Computed values

compound  system  theory  remark  result
amorphous In-Ga-Zn oxide (In:Ga:Zn = 2:1:1)  O atom (bonded to 2 Ga; to 1 In and 2 Ga without the defect; 2.58 Å from the defect) at an O vacancy with one H 3.7 Å away (charge -1; as H on metal; the missing O was bonded to 1 In, 1 Ga and 1 Zn; the metals nearest to the vacant site are In at 2.2 Å, In at 2.6 Å, Ga at 3.3 Å, Zn at 3.6 Å and Ga at 3.8 Å)  HSE06 on r2SCAN geometries  such values missed their lab check; a learned potential made the glass; it may ionize in a larger cell; metals trap two of the electrons, and in HSE06 such forms are almost never as stable as charge +1; includes a lasting rearrangement of the glass  C_Q(¹⁷O) 4.50 MHz
amorphous In-Ga-Zn-O (In:Ga:Zn = 2:3:1)  O atom (of a hydroxyl; neighbours Ga at 1.87 Å (which has 4 O), In at 2.26 Å (5 O), In at 2.45 Å (5 O); H at 1.032 Å; 1.03 Å from the defect) at interstitial H (charge -1; as a hydroxyl; nearest metals Ga at 2.3 Å, Ga at 2.4 Å, In at 2.7 Å, In at 2.8 Å and In at 3.0 Å)  LAK on r2SCAN geometries  such values missed their lab check; a learned potential made the glass; metals trap two of the electrons, and in HSE06 such forms are almost never as stable as charge +1; includes a lasting rearrangement of the glass  C_Q(¹⁷O) 3.80 MHz; quadrupolar asymmetry parameter ηQ 0.74
amorphous In-Ga oxide (In:Ga = 2:1)  O atom (neighbours In at 2.08 Å (which has 4 O), In at 2.23 Å (5 O), In at 2.24 Å (6 O); 3.19 Å from the defect) at interstitial H (charge -1; as H on metal; nearest metals In at 1.8 Å, In at 2.0 Å, In at 2.1 Å, Ga at 3.2 Å and In at 3.5 Å)  LAK on r2SCAN geometries  such values missed their lab check; a learned potential made the glass; usually not the lowest form at this charge  C_Q(¹⁷O) 4.85 MHz; quadrupolar asymmetry parameter ηQ 0.32
a-Ga-Zn-O (cation ratio Ga:Zn = 1:5)  O atom (of a hydroxyl; neighbours Zn at 2.02 Å (which has 4 O), Zn at 2.06 Å (5 O), Zn at 2.06 Å (4 O); H at 0.975 Å; 0.97 Å from the defect) at interstitial H (charge +1; as a hydroxyl; nearest metals Zn at 2.4 Å, Zn at 2.4 Å, Zn at 2.5 Å, Zn at 2.6 Å and Zn at 2.8 Å)  LAK on r2SCAN geometries  such values missed their lab check; a learned potential made the glass; includes a lasting rearrangement of the glass  C_Q(¹⁷O) -6.32 MHz; quadrupolar asymmetry parameter ηQ 0.15
a-In-Zn-O (cation ratio In:Zn = 2:1)  O atom (bonded to 2 In and 2 Zn; 3.24 Å from the defect) at an O vacancy (charge +2; the missing O was bonded to 3 In; nearest metals In at 2.3 Å, In at 2.7 Å, In at 2.8 Å, Zn at 2.9 Å and Zn at 3.0 Å)  HSE06 on r2SCAN geometries  such values missed their lab check; a learned potential made the glass; includes a lasting rearrangement of the glass  C_Q(¹⁷O) 1.12 MHz
a-In-Zn-O (cation ratio In:Zn = 1:3)  O atom (bonded to 4 Zn; 3.29 Å from the defect) at an O vacancy holding one H (charge +1; as H on metal; the missing O was bonded to 2 In and 2 Zn; nearest metals Zn at 1.9 Å, Zn at 2.2 Å, In at 2.4 Å, In at 2.4 Å and Zn at 3.1 Å)  LAK on r2SCAN geometries  such values missed their lab check; a learned potential made the glass  C_Q(¹⁷O) -2.48 MHz
amorphous In-Ga-Zn-O (In:Ga:Zn = 4:1:1)  O atom (bonded to 2 In, 1 Ga and 1 Zn; 2.73 Å from the defect) at interstitial H (charge +1; as a hydroxyl; nearest metals Zn at 2.3 Å, Ga at 2.5 Å, In at 2.6 Å, In at 3.4 Å and In at 3.4 Å)  HSE06 on r2SCAN geometries  such values missed their lab check; a learned potential made the glass; includes a lasting rearrangement of the glass  C_Q(¹⁷O) -1.03 MHz
a-In-Ga-O (cation ratio In:Ga = 1:2)  O atom (bonded to 2 In and 1 Ga; 3.88 Å from the defect) at interstitial H (charge +1; as a hydroxyl; nearest metals Ga at 2.5 Å, In at 2.9 Å, In at 2.9 Å, Ga at 3.0 Å and Ga at 3.2 Å)  HSE06 on r2SCAN geometries  such values missed their lab check; a learned potential made the glass; the structure isn't a minimum in HSE06  C_Q(¹⁷O) 5.66 MHz
a-In2O3  O atom (bonded to 3 In; 3.23 Å from the defect) at an O vacancy with one H 2.6 Å away (charge -1; as H on metal; the missing O was bonded to 4 In; the metals nearest to the vacant site are In at 1.8 Å, In at 2.1 Å, In at 2.3 Å, In at 3.0 Å and In at 3.9 Å)  HSE06 on r2SCAN geometries  such values missed their lab check; a learned potential made the glass; it may ionize in a larger cell; metals trap two of the electrons, and in HSE06 such forms are almost never as stable as charge +1  C_Q(¹⁷O) 4.20 MHz
a-In-Ga-O (cation ratio In:Ga = 3:1)  O atom (bonded to 3 In and 1 Ga; 3.78 Å from the defect) at an O vacancy holding one H (charge -1; as H on metal; the missing O was bonded to 3 In and 1 Ga; nearest metals In at 1.9 Å, In at 2.0 Å, Ga at 2.1 Å, In at 2.7 Å and Ga at 3.7 Å)  LAK on r2SCAN geometries  such values missed their lab check; a learned potential made the glass; it may ionize in a larger cell; metals trap two of the electrons, and in HSE06 such forms are almost never as stable as charge +1  C_Q(¹⁷O) -1.99 MHz
amorphous In-Ga-Zn-O (In:Ga:Zn = 1:3:6)  O atom (neighbours Ga at 1.83 Å (which has 4 O), Zn at 1.93 Å (4 O), Zn at 1.98 Å (4 O); 2.61 Å from the defect) at interstitial H (charge -1; as H on metal; nearest metals Ga at 1.6 Å, Ga at 2.0 Å, Ga at 2.9 Å, In at 3.0 Å and Zn at 3.3 Å)  HSE06 on r2SCAN geometries  such values missed their lab check; a learned potential made the glass; usually not the lowest form at this charge  C_Q(¹⁷O) 5.84 MHz; quadrupolar asymmetry parameter ηQ 0.41
amorphous In-Ga-Zn-O (In:Ga:Zn = 3:1:1)  O atom (neighbours Ga at 1.83 Å (which has 4 O), In at 2.09 Å (6 O), In at 2.27 Å (6 O); 2.55 Å from the defect) at an O vacancy with one H 2.1 Å away (charge -1; as H on metal; the missing O was bonded to 1 In and 3 Zn; the metals nearest to the vacant site are Zn at 1.6 Å, Zn at 1.9 Å, In at 2.0 Å, Zn at 2.7 Å and Zn at 3.3 Å)  HSE06 on r2SCAN geometries  such values missed their lab check; a learned potential made the glass; it may ionize in a larger cell; metals trap two of the electrons, and in HSE06 such forms are almost never as stable as charge +1  C_Q(¹⁷O) 3.68 MHz; quadrupolar asymmetry parameter ηQ 0.84
amorphous In-Ga-Zn-O (In:Ga:Zn = 5:1:3)  O atom (neighbours Zn at 1.91 Å (which has 4 O), Zn at 1.93 Å (4 O), In at 2.12 Å (4 O); 2.85 Å from the defect) at an O vacancy holding two H (charge 0; as two H on metals; the missing O was bonded to 2 In, 1 Ga and 1 Zn; nearest metals Zn at 2.1 Å, Ga at 2.1 Å, In at 2.2 Å, In at 2.3 Å and In at 3.4 Å)  LAK on r2SCAN geometries  such values missed their lab check; a learned potential made the glass  C_Q(¹⁷O) 4.03 MHz; quadrupolar asymmetry parameter ηQ 0.34
amorphous In-Ga-Zn-O (In:Ga:Zn = 2:1:3)  O atom (bonded to 1 In, 1 Ga and 1 Zn at 1.81 to 2.09 Å), quenched, defect-free, sample ID 5  r2SCAN with semicore states  such values missed their lab check; a learned potential made the glass  C_Q(¹⁷O) 4.25 MHz
a-In-Ga-O (cation ratio In:Ga = 1:5)  O atom (bonded to 1 In and 2 Ga; 3.99 Å from the defect) at interstitial H (charge -1; as H on metal; nearest metals Ga at 1.6 Å, Ga at 1.9 Å, Ga at 2.6 Å, Ga at 2.9 Å and Ga at 3.0 Å)  HSE06 on r2SCAN geometries  such values missed their lab check; a learned potential made the glass; usually not the lowest form at this charge  C_Q(¹⁷O) 4.50 MHz
amorphous In-Ga-Zn-O (In:Ga:Zn = 1:4:1)  O atom (bonded to 2 In and 2 Ga; 3.77 Å from the defect) at interstitial H (charge +1; as a hydroxyl; nearest metals Zn at 2.4 Å, Ga at 2.6 Å, In at 2.7 Å, Ga at 2.9 Å and Ga at 3.3 Å)  LAK on r2SCAN geometries  such values missed their lab check; a learned potential made the glass  C_Q(¹⁷O) -1.40 MHz
amorphous InGaZnO4 with a low mass density of 5.53 g cm⁻³  O atom (bonded to 1 Ga and 2 Zn; 3.10 Å from the defect) at an O vacancy holding one H (charge -1; as H on metal; the missing O was bonded to 1 Ga and 2 Zn; nearest metals Zn at 1.2 Å, Zn at 1.8 Å, Ga at 1.9 Å, Zn at 3.3 Å and Ga at 3.8 Å)  LAK on r2SCAN geometries  such values missed their lab check; a learned potential made the glass; it may ionize in a larger cell; metals trap two of the electrons, and in HSE06 such forms are almost never as stable as charge +1  C_Q(¹⁷O) 4.87 MHz
amorphous In-Ga-Zn-O (In:Ga:Zn = 2:1:2)  O atom (bonded to 2 In and 1 Zn; 2.68 Å from the defect) at interstitial H (charge -1; as a hydroxyl; nearest metals Ga at 2.3 Å, Zn at 2.4 Å, In at 2.9 Å, Zn at 3.1 Å and In at 3.3 Å)  LAK on r2SCAN geometries  such values missed their lab check; a learned potential made the glass; the structure isn't a minimum in HSE06; metals trap two of the electrons, and in HSE06 such forms are almost never as stable as charge +1; includes a lasting rearrangement of the glass  C_Q(¹⁷O) 3.43 MHz
a-Ga-Zn-O (cation ratio Ga:Zn = 5:1)  O atom (bonded to 3 Ga; 2.59 Å from the defect) at interstitial H (charge -1; as H on metal; nearest metals Ga at 1.6 Å, Ga at 1.7 Å, Ga at 2.8 Å, Ga at 3.0 Å and Ga at 3.1 Å)  r2SCAN  such values missed their lab check; a learned potential made the glass; usually not the lowest form at this charge  C_Q(¹⁷O) 4.65 MHz; quadrupolar asymmetry parameter ηQ 0.68
amorphous In-Ga-Zn-O (In:Ga:Zn = 1:3:2)  O atom (bonded to 2 In, 1 Ga and 1 Zn at 1.93 to 2.20 Å), quenched, defect-free, sample ID 8  r2SCAN with semicore states  such values missed their lab check; a learned potential made the glass  C_Q(¹⁷O) 2.62 MHz
a-Ga-Zn-O (cation ratio Ga:Zn = 1:1)  O atom (bonded to 1 Ga and 2 Zn at 1.86 to 1.92 Å), quenched, defect-free, sample ID 5  r2SCAN with semicore states  such values missed their lab check; a learned potential made the glass  C_Q(¹⁷O) 4.74 MHz
amorphous Ga-Zn oxide (Ga:Zn = 1:2)  O atom (bonded to 3 Ga and 1 Zn at 1.88 to 2.12 Å), defect-free, quenched sample 4  LAK on r2SCAN geometries  such values missed their lab check; a learned potential made the glass  C_Q(¹⁷O) 2.76 MHz
amorphous In-Ga-Zn-O (In:Ga:Zn = 10:1:1)  O atom (bonded to 3 In and 1 Zn at 2.05 to 2.26 Å), quenched, defect-free, sample ID 7  LAK on r2SCAN geometries  such values missed their lab check; a learned potential made the glass  C_Q(¹⁷O) -1.39 MHz
a-In-Zn-O (cation ratio In:Zn = 1:5)  O atom (bonded to 4 Zn at 1.88 to 2.02 Å) (the higher in coupling of 2 such), quenched, defect-free, sample ID 6  r2SCAN with semicore states  such values missed their lab check; a learned potential made the glass  C_Q(¹⁷O) 1.37 MHz